Simulation summary

hybrid DFT (HSE06) run on Si2CN4 (Aea2), W on Si's site, with the pure elements as reservoirs (remark: a hybrid suits this metal reservoir poorly; not checked against measurements) finished: charge-state -2 formation energy (EF at the VB maximum) = 13.83 eV, charge-state -3 formation energy (EF at the VB maximum) = 18.94 eV, charge-state -4 formation energy (EF at the VB maximum) = 24.59 eV
r2SCAN+rVV10 with HSE06 band edges + a hydrogenic model with r2SCAN's band mass run on cristobalite-like GeSe2 (I-42d), B on Se's site, in the growth that favours it most, with chemical potentials relative to the elements of -0.11 eV for B and -0.42 eV for Se (remark: not checked against measurements) finished: charge-state 0 formation energy (EF at the VB maximum) = 3.59 eV
r2SCAN with HSE06 band edges run on B-niobium(V) oxide (C2/c, no. 15), nitrogen interstitial (N_{i}), dopant-favourable growth limit, μ_N − μ_N(elemental) = -1.03 eV (remark: a lower state may be missing; the guest may have taken a host atom's site; an unsure finite-size correction; not checked against measurements) finished: charge-state +5 formation energy (EF at the VB maximum) = -6.01 eV
hybrid DFT (HSE06) run on alpha-calcium fluoride, rhodium incorporated on the calcium sublattice (RhCa), chemical potentials referenced to the elemental phases (remark: a hybrid suits this metal reservoir poorly; not checked against measurements) finished: charge-state -1 formation energy (EF at the VB maximum) = 14.12 eV, charge-state -2 formation energy (EF at the VB maximum) = 22.37 eV, charge-state -3 formation energy (EF at the VB maximum) = 31.02 eV
r2SCAN+rVV10 with HSE06 band edges run on In3AlAs4 (P-43m), Bi on As's site, an ordered alloy, in the growth that favours it most, with chemical potentials relative to the elements of 0 eV for Bi and -0.64 eV for As (remark: the defect may not keep this charge in a larger cell; not checked against measurements) finished: charge-state +2 formation energy (EF at the VB maximum) = 1.46 eV
r2SCAN with HSE06 band edges run on hafnium silicate (I4_1/amd, no. 141), nickel interstitial (Ni_{i}), dopant-favourable growth limit, μ_Ni − μ_Ni(elemental) = 0 eV (remark: a lower state may be missing; an unsure finite-size correction; not checked against measurements) finished: charge-state +3 formation energy (EF at the VB maximum) = -4.11 eV, charge-state -4 formation energy (EF at the VB maximum) = 29.69 eV
r2SCAN+rVV10 with HSE06 band edges run on monoclinic arsenic selenide (P2_1/c, no. 14), rhodium incorporated on the arsenic sublattice (RhAs), at the 4e position coordinated by 3 Se atoms, mean bond length 2.42 Å, optimal growth conditions for incorporation, with Rh and As chemical potentials of -1.73 and -0.34 eV referenced to the pure elements (remark: not checked against measurements) finished: charge-state +2 formation energy (EF at the VB maximum) = 1.75 eV, charge-state 0 formation energy (EF at the VB maximum) = 1.89 eV, charge-state -1 formation energy (EF at the VB maximum) = 3.32 eV, charge-state -2 formation energy (EF at the VB maximum) = 5.11 eV, charge-state -3 formation energy (EF at the VB maximum) = 6.89 eV, defect formation energy E^f for a mid-gap Fermi level = 1.89 eV
r2SCAN with HSE06 band edges run on rhombohedral YOF (R-3m), interstitial Au, in the growth that favours it most, with chemical potentials relative to the elements of 0 eV for Au (remark: a lower state may be missing; the guest may have taken a host atom's site; not checked against measurements) finished: charge-state -1 formation energy (EF at the VB maximum) = 10.53 eV
r2SCAN with HSE06 band edges run on luzonite-type Ga0.75Al0.25As, rhodium incorporated on the aluminum sublattice (RhAl), chemically ordered alloy, growth conditions giving the lowest formation energy, Δμ(Rh) = -1.3 eV, Δμ(Al) = -1.03 eV with respect to elemental Rh and Al (remark: a lower state may be missing; not checked against measurements) finished: charge-state +1 formation energy (EF at the VB maximum) = 1.97 eV, charge-state 0 formation energy (EF at the VB maximum) = 2.62 eV
r2SCAN with HSE06 band edges run on ordered Mg0.5Zn0.5O (Pmc2_1, no. 26), phosphorus incorporated on the zinc sublattice (PZn), chemically ordered alloy, growth conditions giving the lowest formation energy, Δμ(P) = -1.41 eV, Δμ(Zn) = 0 eV with respect to elemental P and Zn (remark: the host itself is unstable; the chemical potentials are unsure; not checked against measurements) finished: charge-state +1 formation energy (EF at the VB maximum) = 0.71 eV
r2SCAN+rVV10 with HSE06 band edges run on BiSbTe3 (P2/m), Sc on Bi's site, an ordered alloy, in the growth that favours it most, with chemical potentials relative to the elements of -3.61 eV for Sc and -0.67 eV for Bi (remark: an unsure finite-size correction; not checked against measurements) finished: charge-state +2 formation energy (EF at the VB maximum) = 1.11 eV, charge-state 0 formation energy (EF at the VB maximum) = 0.13 eV, defect formation energy E^f for a mid-gap Fermi level = 0.13 eV
r2SCAN with HSE06 band edges + a polaron self-interaction correction run on ordered Hf0.5Zr0.5O2 (P2_1, no. 4), calcium incorporated on the zirconium sublattice (CaZr), chemically ordered alloy, growth conditions giving the lowest formation energy, Δμ(Ca) = -5.74 eV, Δμ(Zr) = -9.04 eV with respect to elemental Ca and Zr (remark: not checked against measurements) finished: charge-state -1 formation energy (EF at the VB maximum) = 4.39 eV